Ge7Si2Sn3 (P3m1), neutral antisite Ge on the Sn sublattice (next to 1 Si and 3 Sn), 36-atom cell
functional: r²SCAN
remark: doubtful
D(E) averaged from about 0.4 eV below to about 0.4 eV above EF: 0.111 states/eV per atom

Al4Ca (I4/mmm), Cd substitutional on Ca, 1 in 9
functional: AM05
D(E) averaged from about 0.4 eV below to about 0.4 eV above EF: 0.361 states/eV per atom

Ag5Cu4 (I4/mmm), Ni substitutional on Cu (8-fold site), 6.25% Ni
functional: mBEEF
D(E) averaged from about 0.4 eV below to about 0.4 eV above EF: 0.320 states/eV per atom

Pt5Se8Te2 (P3m1), Sb substituting for Se (site 5 of 8), 1 in 24
functional: rev-vdW-DF2
D(E) averaged from about 0.4 eV below to about 0.4 eV above EF: 0.316 states/eV per atom

Ti2Mn2NiRuAl2 (P-4m2)
functional: r²SCAN
D(E) averaged from about 0.4 eV below to about 0.4 eV above EF: 0.521 states/eV per atom
electron spin polarization in an energy window around EF: -28.65 %
highest spin moment of any atom: 3.579 Bohr magnetons

CCoCuLa2 (P4/mmm), neutral antisite Co on the C sublattice, 30-atom cell
functional: r²SCAN
D(E) averaged from about 0.4 eV below to about 0.4 eV above EF: 0.620 states/eV per atom

In4BiTe3 (I4/mmm)
functional: HISS
D(E) averaged from about 0.4 eV below to about 0.4 eV above EF: 0.308 states/eV per atom

AgInSe2 (R-3m), Mn substitutional on Ag, 1 in 7
functional: vdW-DF
D(E) averaged from about 0.4 eV below to about 0.4 eV above EF: 0.222 states/eV per atom
electron spin polarization in an energy window around EF: 15.21 %
net spin magnetic moment per cell: 4.849 Bohr magnetons
highest spin moment of any atom: 4.376 Bohr magnetons

Ag7AuCa2P4 (Pm)
functional: HSE
D(E) averaged from about 0.4 eV below to about 0.4 eV above EF: 0.102 states/eV per atom

Sc2Se (P-3m1)
functional: MN15-L
D(E) averaged from about 0.4 eV below to about 0.4 eV above EF: 1.031 states/eV per atom

AuPdScZn (F-43m)
functional: GGA-PBEsol
D(E) averaged from about 0.4 eV below to about 0.4 eV above EF: 0.477 states/eV per atom

NbCo9Al2 (P4/mmm), neutral N interstitial, 48-atom cell
functional: r²SCAN
D(E) averaged from about 0.4 eV below to about 0.4 eV above EF: 0.737 states/eV per atom
electron spin polarization in an energy window around EF: -64.47 %
net spin magnetic moment per cell: 35.87 Bohr magnetons
highest spin moment of any atom: 1.819 Bohr magnetons

Sb2SnSrZn (Cmc21)
functional: OFR2
D(E) averaged from about 0.4 eV below to about 0.4 eV above EF: 0.144 states/eV per atom

AgNi6S8 (R-3)
functional: GGA-PBEsol
D(E) averaged from about 0.4 eV below to about 0.4 eV above EF: 0.574 states/eV per atom

Hf5Sb2Sn (C2/c), In substitutional on Sn, 1 in 4
functional: r²SCAN
D(E) averaged from about 0.4 eV below to about 0.4 eV above EF: 0.632 states/eV per atom

VPt3S8 (P-3m1), Nb substituting for Pt (site 1 of 2), 1 in 9
functional: rVV10
D(E) averaged from about 0.4 eV below to about 0.4 eV above EF: 0.414 states/eV per atom
highest spin moment of any atom: 1.229 Bohr magnetons

Bi3SbY4 (P2/c)
functional: GGA-PBEsol
remark: doubtful
D(E) averaged from about 0.4 eV below to about 0.4 eV above EF: 0.160 states/eV per atom

CoFePtNi (P2/m)
functional: r²SCAN
D(E) averaged from about 0.4 eV below to about 0.4 eV above EF: 0.645 states/eV per atom
electron spin polarization in an energy window around EF: -60.03 %
highest spin moment of any atom: 3.203 Bohr magnetons

AgIn5La (P4/mmm), neutral antisite La on the Ag sublattice, 28-atom cell
functional: GGA-PBEsol
D(E) averaged from about 0.4 eV below to about 0.4 eV above EF: 0.515 states/eV per atom

φ-AgIn2, Ru substitutional on In, 6.25% Ru
functional: OFR2
D(E) averaged from about 0.4 eV below to about 0.4 eV above EF: 0.434 states/eV per atom

BaGaIr2Sn (P4/nmm), neutral antisite Sn on the Ir sublattice (4-fold site), 30-atom cell
functional: vdW-DF2
D(E) averaged from about 0.4 eV below to about 0.4 eV above EF: 0.544 states/eV per atom

L12 CrPt3, Sb substitutional on Cr, 1 in 8
functional: optB86b-vdW
D(E) averaged from about 0.4 eV below to about 0.4 eV above EF: 1.104 states/eV per atom
electron spin polarization in an energy window around EF: 56.58 %
highest spin moment of any atom: 2.880 Bohr magnetons

Ag3Cu5 (P4mm)
functional: GGA-PBEsol
D(E) averaged from about 0.4 eV below to about 0.4 eV above EF: 0.288 states/eV per atom

Ni2CuBi4 (P21/m), Li substituting for Cu, 1 in 4
functional: GGA-PBEsol
D(E) averaged from about 0.4 eV below to about 0.4 eV above EF: 0.408 states/eV per atom

CrNb2 (I4/mmm)
functional: DFT-LDA
D(E) averaged from about 0.4 eV below to about 0.4 eV above EF: 1.100 states/eV per atom

AuCaSi3Sr (Fmmm), As substitutional on Si (site 1 of 2), 1 in 12
functional: HSE12s
D(E) averaged from about 0.4 eV below to about 0.4 eV above EF: 0.194 states/eV per atom

Si2V (I4/mmm), neutral H in an interstitial position, 27-atom cell
functional: HSE
D(E) averaged from about 0.4 eV below to about 0.4 eV above EF: 0.304 states/eV per atom

CV2 (P-3m1)
functional: MS0
D(E) averaged from about 0.4 eV below to about 0.4 eV above EF: 0.491 states/eV per atom

AuSb (Pnma), (010) surface plane, 7.6 Å film
functional: MS-PBEl
D(E) averaged from about 0.4 eV below to about 0.4 eV above EF: 0.417 states/eV per atom

6R-Se2Ta, Hf substitutional on Ta (site 2 of 2), 25% Hf
functional: DFT-LDA
D(E) averaged from about 0.4 eV below to about 0.4 eV above EF: 0.504 states/eV per atom

HfNi2Si2 (I4/mmm), Mo substituting for Ni, 1 in 10
functional: GGA-PBEsol
D(E) averaged from about 0.4 eV below to about 0.4 eV above EF: 0.555 states/eV per atom

Au3F8 (P21/c), O substitutional on F (site 1 of 4), 3.12% O
functional: r2SCAN+D3(BJ)
D(E) averaged from about 0.4 eV below to about 0.4 eV above EF: 0.238 states/eV per atom